DFT results

Formula	Space group	System	Method	Remark	Result
CaN2Cl2	C2/m	+2.4% biaxial strain in the (001) plane	r2SCAN+D3(BJ)	without LO-TO splitting	highest optical phonon frequency at Γ 2412 cm^-1
AlAuInCa	No. 36	-	r²SCAN	-	theoretical density 7.257 g/cm³; ⟨dNN⟩ 2.809 Å; cell parameter a 4.487 Å; cell parameter along the b axis 10.60 Å; c-axis lattice parameter 7.290 Å; average distance from the In site to its 12 nearest neighbors 3.152 Å
SnCu2GeP4	No. 82	-	GGA-PBEsol	-	ρ(300 K) 29.7 μΩ-cm
Ga3AlZn4O10	No. 42	-	DD-RSH-CAM	-	theoretical minimum vertical band gap 3.721 eV
ScGa2AlN4	P3m1	-	DD-RSH-CAM	-	theoretical bandgap 4.08 eV
InGaP2	Cmmm	-	GGA-PBEsol	-	lowest zone-center optical phonon frequency (negative if imaginary) 23.04 cm^-1
PTO	No. 74	on the lattice of PbHfO3	HSE	-	theoretical minimum vertical band gap 3.042 eV
Sn2MgPb2S5	No. 166	-	r2SCAN+SOC	-	V/N 24.0 Å³ per atom